Calculated properties

r²SCAN predicts that praseodymium disilicide (space group #141) (remark: 4f moments left out) has a net spin moment of 0.00 μB per atom.
HSE06 predicts that AuP (space group Imma) has a net spin moment of 0.00 μB per atom.
r²SCAN+rVV10 gives Bi₄O₄Se₃ (space group #123) a net spin moment of 0.00 μB per atom.
r²SCAN gives Sn₃CuRb (space group #107) a net spin moment of 0.00 μB per atom.